Calculated properties

Compound & Case & Method & Remark & Lowest harmonic frequency in the band [1/cm] & Highest harmonic frequency in the band [1/cm] \\
\hline
hydroxylated α-Al$_{2}$O$_{3}$(0001) surface with 15.3 bridging OH groups per nm² & band of the bend of OH bonded to two Al (the 4th highest in wavenumber of 4 such; 4 modes per cell) at the reacting site before the step O-H* + O-MoF5* → (O)2MoF4* + HF (earlier: MoF6 binds at O-H and loses F as HF), cell area 1.4 nm² & r2SCAN+rVV10 & such values missed their lab check in r2SCAN+rVV10; less sure, as it couples to atoms that were held & 638 & 717 \\